1. ordered Ge0.5Sn2.5N4 in F-43m, substitutional antimony on the tin site (Sb_Sn) (4-fold site), 5% Sb substitution: PBEsol calculated widest band gap in the vicinity of the Fermi level 0.327 eV, calculated highest occupied to lowest unoccupied eigenvalue gap 0.000 eV